Simulation summary

When the reaction O-H* + Ru(tmm)(CO)3 → O-Ru(CO)3(tmm·H)* (Ru(tmm)(CO)3 = tricarbonyl(trimethylenemethane)ruthenium) on a-SiO2 (4.1 OH/nm²) (1.45 nm² cell, gas at 10 Pa) is calculated with transition-state theory on HSE06-D3(BJ)//r²SCAN+rVV10 (remark: r2SCAN+rVV10 missed its lab check on sticking probabilities; one patch of a glass that a learned potential made; the product can fall back, so it assumes a further step that takes 1 s; the reference surface relaxed to a lower form; the slab has a lower form), the log10 of the net rate per site in s⁻¹, ignoring competing reactions (150 °C) is -3.0, the log10 of the net rate per site in s⁻¹, ignoring competing reactions (250 °C) is -4.9, the log10 of the net rate per site in s⁻¹, ignoring competing reactions (350 °C) is -6.4 and the log10 of the net rate per site in s⁻¹, ignoring competing reactions (450 °C) is -7.5.
We ran transition-state theory on HSE06-D3(BJ)//r²SCAN+rVV10 on the reaction N-[C3H7Cl2Si]* + Hf(NMe2)4 → N-Hf(NMe2)3* + [C3H7Cl2Si]NMe2 (Hf(NMe2)4 = tetrakis(dimethylamido)hafnium) at a full inhibitor layer of trichloro(propyl)silane (bound by Si(nPr)Cl3 + H* → SiC3H7Cl2* + HCl; 2.6 per nm²) on amorphous Si3N4 with 4.3×10¹⁴ cm⁻² NH2 and 4.3×10¹⁴ cm⁻² NH (1.16 nm² cell, gas at 10 Pa) (remark: not checked against measurements; from a constrained structure, not a true saddle; its edge-sharing tetrahedra may be unusually reactive; one patch of a glass that a learned potential made; the final products' energy is unknown; the slab has a lower form; with estimated vibrations) and found that its log10 of the net rate per site in s⁻¹, ignoring competing reactions (150 °C) is -68.4, its log10 of the net rate per site in s⁻¹, ignoring competing reactions (250 °C) is -56.6 and its log10 of the net rate per site in s⁻¹, ignoring competing reactions (350 °C) is -48.6.